First-principles data

With r2SCAN on HSE06 geometries, we obtain for Mg on Hf's site in monoclinic HfO2 in P21/c (charge -1, spin 1/2, about C1 symmetry, nucleus: O with 2 Hf at 1.98 to 2.06 Å and 1 Mg at 2.02 Å, 2.78 Å from the atom with the most spin) (remark: this charge is never the stable one) a ¹⁷O NQCC of 1.00 MHz and a spin-up minus spin-down electron count in the atom's Voronoi cell of 0.037 electrons.
With r2SCAN on HSE06 geometries, we obtain for an As_Si-Al_Si pair in alpha-quartz SiO2 (charge -1, spin 1/2, about C1 symmetry, nucleus: O with 1 Si at 1.61 Å and 1 As at 1.85 Å, 1.85 Å from the atom with the most spin) (remark: this charge is never the stable one) a ¹⁷O NQCC of -5.42 MHz and a spin-up minus spin-down electron count in the atom's Voronoi cell of 0.219 electrons.
With r2SCAN on HSE06 geometries, we obtain for a N_O-C_O pair in α-Al2O3 in R-3c, rhombohedral (charge +2, spin 1/2, about C1 symmetry, nucleus: O with 4 Al at 1.84 to 1.96 Å, 2.64 Å from the atom with the most spin) a ¹⁷O NQCC of 2.12 MHz and a spin-up minus spin-down electron count in the atom's Voronoi cell of 0.026 electrons.